DFT results

Within r²SCAN+rVV10, S8Sb3Ti in R-3m is found to have a shear modulus of 22.6 GPa, a Young's modulus of 56.2 GPa, a Poisson ratio of 0.24, a density of 4.05 g/cm³, a hydrostatic bulk modulus of 27.8 GPa and a universal anisotropy index of 4.4.

H10B2N2 (hydrazine bisborane) in Pc was studied in r²SCAN+rVV10, where its elastic constant (C46) equals -4.0 GPa.

the Ti-Nb-Al compound TiNb14Al in P4/mmm was studied in r2SCAN, where its states at the Fermi level equals 1.29 per eV per atom.

magnesium iridium hydride (Mg3IrH5) in C2 was studied in r²SCAN shifted to the HSE06 gap, where its computed onset above band gap equals 1.40 eV, its onset of direct absorption at 10 per μm equals 1.95 eV and its efficiency of an ideal solar cell 0.5 μm thick by direct absorption equals 2.3 %.

Within r2SCAN, the Sc-Ir-Ag compound Sc6Ir5Ag in Immm is found to have a colour CIELAB (L*) of 76, a colour CIELAB (a*) of 3, a colour CIELAB (b*) of 20 and a colour CIELAB (C*) of 20.

Within r²SCAN+rVV10, C11H11BrN2O2S in P-1 is found to have a bulk modulus of 12 GPa.

Within r2SCAN, the Zr-Co-Ag compound Zr2Co2Ag in P4/mbm is found to have a unscreened plasma energy of free electrons of 2.92 eV, a least unscreened plasma energy over polarisations of 2.75 eV, a lowest plasmon of 13.69 eV, a sunlight absorbed by an opaque piece of 43 %, a daylight through a 10 nm film of 19 % and a width of hyperbolic range of 0.00 eV.

Within r2SCAN, La3ZnGa in Cmcm is found to have a volume of 28.9 Å³/atom.

the Ba-Sc-Bi compound Ba3ScBi3 in Cmce was studied in r²SCAN+rVV10, where its mean electron effective mass equals 2.20 m_e.

Within r2SCAN, sodium magnesium neptunium selenide (Na3Mg2NpSe6) in C2/m is found to have a sizes of spin moments (with spin-orbit coupling, Np) of 2.42 μB.

Within r²SCAN+U, Ge2HgNiO6 in C2/c is found to have a formation energy of -1.48 eV/atom.

Within r2SCAN, B2BaO6Te in R-3 is found to have a computed least direct gap with spin-orbit coupling of 3.01 eV.